compound	space group	functional	result
antimony selenobromide	Pnma	r2SCAN+rVV10 shifted to the HSE06 gap	refractive index at 589 nm (along a) 3.12; refractive index at 589 nm (along b) 3.66; refractive index at 589 nm (along c) 3.56
KCrAs2O7	P-1	r2SCAN+U shifted to the HSE06 gap	refractive index at 589 nm (at 34° from c) 1.76; refractive index at 589 nm (at 26° from a) 1.76; refractive index at 589 nm (at 38° from b) 1.79
CaMnOS	P63mc	r2SCAN shifted to the HSE06 gap	refractive index at 589 nm (across c) 2.26; refractive index at 589 nm (along c) 2.12
K2PuBr6	C2/m	r2SCAN+rVV10 shifted to the HSE06 gap	refractive index at 589 nm (at 18° from a) 1.94; refractive index at 589 nm (along b) 1.96; refractive index at 589 nm (at 53° from c) 2.07